1. CH₃CHCH on Ru(101̄1): r2SCAN+rVV10//rev-vdW-DF2 (remark: the same calculation in rev-vdW-DF2 missed its lab check) formation energy with CH₄(g) and H₂(g) as reference states 1.65 eV